DFT results

CdIn2Po4 (space group I-4) by r2SCAN+rVV10 shifted to the HSE06 gap -> n_∞ 3.45, ion-clamped dielectric constant 11.9, refractive index at a wavelength of 589 nm 4.60, birefringence in the long-wavelength limit 0.114, 589 nm birefringence 0.072, energy at which direct absorption first reaches 1 per micrometre 0.64 eV
Ba2CaTe3 (barium calcium telluride) (space group P-3m1) by r2SCAN+rVV10 shifted to the HSE06 gap -> n_∞ 2.37, ion-clamped dielectric constant 5.62, refractive index at a wavelength of 589 nm 2.58, birefringence in the long-wavelength limit 0.013, 589 nm birefringence 0.023, energy at which direct absorption first reaches 1 per micrometre 2.83 eV
NaMnInCl4 (space group P21/m) by r2SCAN+U+rVV10 shifted to the HSE06 gap -> n_∞ 1.84, ion-clamped dielectric constant 3.40, refractive index at a wavelength of 589 nm 1.90, birefringence in the long-wavelength limit 0.073, 589 nm birefringence 0.082, Abbe's number 22
AlCr5S8 (aluminum chromium sulfide) (space group F-43m) by r2SCAN shifted to the HSE06 gap -> n_∞ 3.23, ion-clamped dielectric constant 10.4, refractive index at a wavelength of 589 nm 3.22, energy at which direct absorption first reaches 1 per micrometre 1.48 eV, calculated blueshift of the absorption onset from the bandgap 0.34 eV, energy at which direct absorption first reaches 10 per micrometre 1.56 eV